Simulation summary

CdFeInTiO6 (space group Pmn21) by r2SCAN+U => formation energy per atom -2.08 eV atom⁻¹
Zr2As2Te (space group No. 164) by r2SCAN+rVV10 => formation energy per atom -1.13 eV atom⁻¹
Sc2Mn2O7 (space group No. 227) by HSE06 => formation energy per atom -2.61 eV atom⁻¹
Ta2HfO7 (space group No. 15) by r2SCAN+rVV10 => formation energy per atom -3.34 eV atom⁻¹
InAg2As (space group No. 25), non-spin-polarized by r2SCAN+rVV10 => formation energy per atom -0.10 eV atom⁻¹
Fe3CrAs3 (space group No. 11) by r2SCAN+rVV10 => formation energy per atom -0.12 eV atom⁻¹
RhOSe (space group No. 216) by r2SCAN+rVV10 => formation energy per atom -0.45 eV atom⁻¹
ScTa6Ge (space group Pmma) by r2SCAN => formation energy per atom -0.22 eV atom⁻¹